* rock-salt LaTe (Fm-3m), -3% biaxial strain in the (111) plane: r2SCAN density of states within about 0.2 eV of the Fermi level 0.631 states/eV per atom, mean Fermi velocity 6.832 10⁵ m/s, energy relative to the unstrained cell 8.446 meV/atom, mean in-plane stress, positive in tension -1.379 GPa
* γ-ZrH (P42/mmc), +0.75% shear strain between [001] and [100]: PBEsol density of states within about 0.2 eV of the Fermi level 0.547 states/eV per atom, mean Fermi velocity 3.161 10⁵ m/s, Drude plasma energy (mean over directions) 4.082 eV, resistivity times mean free path, ρλ (mean over directions) 12.54 10⁻¹⁶ Ω m², energy relative to the unstrained cell 0.089 meV/atom, shear stress 0.319 GPa
* V (Im-3m), at 4 GPa: revPBE density of states within about 0.2 eV of the Fermi level 1.673 states/eV per atom, mean Fermi velocity 4.175 10⁵ m/s, Drude plasma energy (mean over directions) 8.571 eV, resistivity times mean free path, ρλ (mean over directions) 3.316 10⁻¹⁶ Ω m²; vs lab value: V (Im-3m) at ambient pressure: plasma energy 5.29 eV (from infrared Drude fit, optical)
* trigonal W2Ti (No. 164): LDA+SOC density of states within about 0.2 eV of the Fermi level 1.044 states/eV per atom, mean Fermi velocity 3.626 10⁵ m/s
* hexagonal Ti2CIn (No. 194): PBEsol density of states within about 0.2 eV of the Fermi level 0.303 states/eV per atom
* tetragonal NiRuNbSi2 (No. 119): LAK density of states within about 0.2 eV of the Fermi level 0.491 states/eV per atom
* hexagonal AuScGe (No. 186), under an applied pressure of 10 GPa: PBE (remark: doubtful) density of states within about 0.2 eV of the Fermi level 0.186 states/eV per atom
* HfWC (P3m1): LDA density of states within about 0.2 eV of the Fermi level 0.376 states/eV per atom, mean Fermi velocity 2.248 10⁵ m/s, Drude plasma energy (mean over directions) 1.602 eV, Drude plasma energy (in the basal plane) 1.562 eV, Drude plasma energy (along c) 1.679 eV, resistivity times mean free path, ρλ (mean over directions) 48.38 10⁻¹⁶ Ω m²
* cubic tantalum (Ta) (No. 229): PBE density of states within about 0.2 eV of the Fermi level 1.351 states/eV per atom, mean Fermi velocity 5.874 10⁵ m/s, Drude plasma energy (mean over directions) 8.708 eV, resistivity times mean free path, ρλ (mean over directions) 4.285 10⁻¹⁶ Ω m²; vs lab value: plasma energy 6.2 eV
* tetragonal hafnium silicon selenide (HfSiSe) (No. 129), lattice fixed to that of HfSiS: LDA density of states within about 0.2 eV of the Fermi level 0.146 states/eV per atom
* TaSiC2 (R3m): PBEsol density of states within about 0.2 eV of the Fermi level 0.382 states/eV per atom, mean Fermi velocity 3.754 10⁵ m/s, shear modulus (Hill average) 92.65 GPa, Young's modulus (Hill average) 242.2 GPa, elastic constant C11 400.6 GPa, elastic constant C12 122.9 GPa
* cubic magnesium stannide, -1.5% (001) biaxial strain: PBEsol density of states within about 0.2 eV of the Fermi level 0.084 states/eV per atom, energy relative to the unstrained cell 3.016 meV/atom, mean in-plane stress, positive in tension -1.304 GPa
* body-centered cubic barium, +2.4% [111] uniaxial strain, lateral dimensions fixed: PBEsol density of states within about 0.2 eV of the Fermi level 1.237 states/eV per atom, mean Fermi velocity 3.855 10⁵ m/s, Drude plasma energy (mean over directions) 2.931 eV, Drude plasma energy (in the basal plane) 2.901 eV, Drude plasma energy (along c) 2.991 eV, resistivity times mean free path, ρλ (mean over directions) 23.86 10⁻¹⁶ Ω m²
* IrO2 (P42/mnm), at 1.5 GPa: RPBE density of states within about 0.2 eV of the Fermi level 0.511 states/eV per atom
* Na2PdH2 (I4/mmm): AM05 density of states within about 0.2 eV of the Fermi level 0.084 states/eV per atom
* δ-tungsten mononitride (No. 187), lattice fixed to that of WC: optB88-vdW density of states within about 0.2 eV of the Fermi level 0.520 states/eV per atom, mean Fermi velocity 6.827 10⁵ m/s
* L12 scandium trialuminide: PBEsol density of states within about 0.2 eV of the Fermi level 0.316 states/eV per atom, mean Fermi velocity 7.516 10⁵ m/s, Drude plasma energy (mean over directions) 5.754 eV, resistivity times mean free path, ρλ (mean over directions) 13.12 10⁻¹⁶ Ω m²
* purple plague (AuAl2) (No. 225), (001) in-plane biaxial strain of +2%, no out-of-plane cell relaxation: PBEsol density of states within about 0.2 eV of the Fermi level 0.309 states/eV per atom, mean Fermi velocity 10.76 10⁵ m/s, Drude plasma energy (mean over directions) 7.527 eV, Drude plasma energy (in the basal plane) 7.596 eV, Drude plasma energy (along c) 7.385 eV, resistivity times mean free path, ρλ (mean over directions) 10.36 10⁻¹⁶ Ω m²
* tetragonal Ru2LaP2 (No. 139), lattice fixed to that of LaNi2P2: WC density of states within about 0.2 eV of the Fermi level 0.452 states/eV per atom
* Li2RhAl (F-43m), on the lattice of Li2RhGa: SCAN density of states within about 0.2 eV of the Fermi level 0.307 states/eV per atom, mean Fermi velocity 8.322 10⁵ m/s
* tetragonal CSi7 (No. 115): LDA density of states within about 0.2 eV of the Fermi level 0.054 states/eV per atom
* trigonal Ag2H (No. 164): LDA density of states within about 0.2 eV of the Fermi level 0.138 states/eV per atom
* tetragonal Al2NiRh (No. 123): PBE density of states within about 0.2 eV of the Fermi level 0.441 states/eV per atom, mean Fermi velocity 4.633 10⁵ m/s, shear modulus (Hill average) 77.22 GPa, Young's modulus (Hill average) 202.0 GPa, elastic constant C11 239.5 GPa, elastic constant C12 138.1 GPa
* tetragonal Al2CuTi (No. 123): PW91 density of states within about 0.2 eV of the Fermi level 0.468 states/eV per atom, mean Fermi velocity 4.548 10⁵ m/s